Relaxed structures from a DFT study of the gas-phase ligand exchange InCl3 + SiH(CH3)3 → InHCl2 + SiCl(CH3)3

They can include metastable forms and fragments. Learned potentials proposed many of the starting structures.

The products' complex (3 C, 3 Cl, 10 H, 1 In and 1 Si atoms, singlet), relaxed in ωB97X-D3(BJ):
18
pbc="F F F"
In -1.417 0.665 -2.769
Cl -2.282 2.132 -1.162
Cl -3.107 -0.546 -3.798
Cl -0.752 -1.289 -1.07
C -0.991 0.117 1.78
H -1.539 -0.769 2.136
H -1.709 0.822 1.335
H -0.516 0.602 2.648
Si 0.301 -0.356 0.545
H 0.084 0.994 -3.493
C 1.216 1.082 -0.181
H 1.842 0.773 -1.032
H 0.527 1.874 -0.509
H 1.878 1.509 0.591
C 1.436 -1.696 1.145
H 2.019 -1.33 2.006
H 2.141 -2.003 0.358
H 0.868 -2.581 1.469

The reactants' complex (3 C, 3 Cl, 10 H, 1 In and 1 Si atoms, singlet), relaxed in ωB97X-D3(BJ):
18
pbc="F F F"
In 1.005 0.59 2.488
Cl 0.208 2.758 2.463
Cl 3.039 0.181 1.461
Cl 0.386 -0.796 4.223
C -2.117 -0.295 -0.697
H -2.545 -1.21 -0.261
H -2.316 -0.308 -1.781
H -2.641 0.573 -0.267
Si -0.287 -0.187 -0.392
H -0.221 -0.21 1.15
C 0.657 -1.695 -0.922
H 0.63 -1.785 -2.02
H 0.223 -2.611 -0.493
H 1.709 -1.624 -0.609
C 0.454 1.407 -0.982
H 1.523 1.476 -0.732
H -0.063 2.276 -0.549
H 0.357 1.459 -2.079
